DFT results

[golden-rule ionisation rates on PBE orbitals with energies matched to HSE06] AlGaAs2 (1.6 µm, 1e15 cm⁻³ doping): electron-initiated impact ionisation threshold = 3.28 eV
[golden-rule ionisation rates on PBE orbitals with energies matched to HSE06] 1 µm of GaAs, doped to 2e15 cm⁻³: electron-initiated impact ionisation threshold = 3.29 eV
[golden-rule ionisation rates on PBE orbitals with energies matched to HSE06] InP (1.55 µm, 1e15 cm⁻³ doping): electron-initiated impact ionisation threshold = 3.56 eV
[golden-rule ionisation rates on PBE orbitals with energies matched to HSE06] 1.42 µm of AlGaAsP, doped to 1e15 cm⁻³: electron-initiated impact ionisation threshold = 3.58 eV